{"compound": "monoclinic In3Ga3N4Sb2", "space_group": "Cm", "system": "-1.5% biaxial strain in the (100) plane", "method": "MACE-MPA-0 (machine-learned potential)", "volume [Å³ per atom]": 18.4}
{"compound": "orthorhombic CaNiHg", "space_group": "Pnma", "method": "GGA-PBE", "volume [Å³ per atom]": 21.0}
{"compound": "hexagonal MoSiC2", "space_group": "P63mc", "system": "+2% biaxial strain in the (0001) plane", "method": "MACE-MPA-0 (machine-learned potential)", "lowest optical phonon at the zone centre (negative if imaginary) [cm⁻¹]": 84.68}
{"compound": "monoclinic ZrHf5N6", "space_group": "C2/m", "method": "SevenNet-0 (machine-learned potential)", "shear modulus (Hill average) [GPa]": 93.03, "Young's modulus (Hill average) [GPa]": 250.8, "Poisson's ratio (Hill average)": 0.348, "longitudinal speed of sound in a polycrystal [km/s]": 5.642, "transverse speed of sound in a polycrystal [km/s]": 2.724, "elastic Debye temperature [K]": 400.6}
{"compound": "orthorhombic BaSrZrTiO6", "space_group": "Pmm2", "system": "+1.5% biaxial strain in the (001) plane", "method": "MACE-MPA-0 (machine-learned potential)", "volume [Å³ per atom]": 14.4}
{"compound": "tetragonal BaCuSeF", "space_group": "P4/nmm", "method": "PBE0", "calculated band gap [eV]": 3.19, "experimental value": "band gap = 3.0 eV (P4/nmm, 298 K, bulk, undoped)"}
{"compound": "MnCo", "space_group": "P4/mmm", "system": "-1% biaxial strain in the (110) plane", "method": "GGA-PBEsol", "lattice constant a [Å]": 2.413, "lattice constant c [Å]": 3.434, "density [g/cm³]": 9.460, "mean distance to the nearest neighbour [Å]": 2.408, "shortest distance from Co to its first shell of neighbours [Å]": 2.408, "longest distance from Co to its first shell of neighbours [Å]": 2.433}
{"compound": "monoclinic Sn3CdZnSe5", "space_group": "Cm", "method": "GGA-PBE", "energy of formation [eV per atom]": -0.42}
{"compound": "orthorhombic NaLiFe2F6", "space_group": "Amm2", "system": "+1% uniaxial strain along [001]", "method": "DFT-LDA", "net moment [μB per atom]": 0.80}
{"compound": "CoCuGeSi", "space_group": "Pm", "system": "-0.8% uniaxial strain along [010]", "method": "GGA-PBEsol", "volume [Å³ per atom]": 12.9}
{"compound": "tetragonal CsLiCu2Br6", "space_group": "I-4m2", "system": "at 1.5 GPa", "method": "GGA-PBEsol", "volume [Å³ per atom]": 25.4}
{"compound": "tetragonal Hg2SSe", "space_group": "P-4m2", "system": "+1% biaxial strain in the (001) plane, other dimensions held", "method": "GGA-PBE", "remark": "without LO-TO splitting", "top optical phonon [cm⁻¹]": 201}
{"compound": "C49 TiSi2", "system": "-1% uniaxial strain along [010]", "method": "GGA-PBE", "density of states within about 0.2 eV of the Fermi level [states/eV per atom]": 0.273, "energy relative to the unstrained cell [meV/atom]": 0.957, "uniaxial stress, positive in tension [GPa]": -1.753}
{"compound": "rhombohedral CrVO3", "space_group": "R3c", "system": "+1.5% shear strain between [1-100] and [11-20]", "method": "r2SCAN meta-GGA", "calculated band gap [eV]": 0.00}
{"compound": "monoclinic SnSi5C2Ge4", "space_group": "Cm", "system": "+2.4% uniaxial strain along [100]", "method": "PET-MAD-S 1.6 (machine-learned potential)", "volume [Å³ per atom]": 18.3}
{"compound": "trigonal Sr3GeS", "space_group": "P3m1", "system": "+2% biaxial strain in the (0001) plane", "method": "DFT-LDA", "remark": "doubtful: the gap is so narrow that the bands may be crossed or inverted", "calculated smallest direct gap [eV]": 0.636}
{"compound": "monoclinic CaTiCd4Sb4", "space_group": "P2/m", "system": "+1.2% uniaxial strain along [010]", "method": "GGA-PBEsol", "longest distance from Ca to its first shell of neighbours [Å]": 3.761, "mean transverse strain [%]": -0.492}
{"compound": "Sc4GeO8", "space_group": "C2/m", "method": "r2SCAN meta-GGA", "mean electron mass [electron masses]": 0.89}
{"compound": "tetragonal Sr2TiTaO6", "space_group": "P4/mmm", "method": "GGA-PBEsol", "volume [Å³ per atom]": 12.5}
{"compound": "cubic CsLiWO4", "space_group": "F-43m", "method": "AM05", "lowest optical phonon at the zone centre (negative if imaginary) [cm⁻¹]": -90.81}
{"compound": "monoclinic Sn3SSeTe", "space_group": "C2", "system": "C2 order with 71% unlike pairs", "method": "PET-OMat-S (machine-learned potential)", "energy of formation [eV per atom]": -0.36}
{"compound": "Ca2NF", "space_group": "P-3m1", "method": "GGA-PBEsol", "mean electron mass [electron masses]": 0.35}
{"compound": "Ta4MoS8", "space_group": "P-3m1", "method": "MACE-MPA-0 (machine-learned potential)", "remark": "doubtful: it includes the strain energy of another functional's geometry", "energy of formation [eV per atom]": -0.92}
{"compound": "rhombohedral ScAuH2F2", "space_group": "R3m", "system": "at 4.5 GPa", "method": "vdW-DF-cx", "volume [Å³ per atom]": 12.1}
{"compound": "monoclinic Ce3ZrO8", "space_group": "C2/c", "method": "GGA-PBEsol", "energy relative to the P4/mmm structure [meV/atom]": -6.43}
{"compound": "rhombohedral Mn2SnTiO6", "space_group": "R3", "method": "rigid-ion Morse (force field)", "shear modulus (Hill average) [GPa]": 68.34, "Young's modulus (Hill average) [GPa]": 176.3, "elastic constant C11 [GPa]": 279.0, "elastic constant C12 [GPa]": 110.6, "elastic constant C13 [GPa]": 74.14, "elastic constant C33 [GPa]": 205.1}
{"compound": "monoclinic Al2GeSiO7", "space_group": "Cm", "method": "r2SCAN meta-GGA", "remark": "doubtful: it includes the strain energy of another functional's geometry", "energy of formation [eV per atom]": -2.81}
{"compound": "monoclinic InScAlN3", "space_group": "P21", "method": "RPBE", "calculated band gap [eV]": 2.54}
{"compound": "SiGe", "space_group": "P63/mmc", "method": "PBE0@PBE", "calculated smallest direct gap [eV]": 1.949}
{"compound": "cubic Ge5SiN8", "space_group": "F-43m", "system": "+2% biaxial strain in the (111) plane", "method": "GGA-PBE", "remark": "doubtful", "hole mass (harmonic mean over directions) [m_e]": 0.723}
{"compound": "WMoO6", "system": "isolated sheet", "method": "GGA-PBEsol", "lattice constant a [Å]": 3.697, "lattice constant b [Å]": 3.820, "height between the outermost atoms [Å]": 6.285}
{"compound": "trigonal Ni5Cu3Al4", "space_group": "P3m1", "system": "at 20 GPa", "method": "EAM (force field)", "volume [Å³ per atom]": 11.3}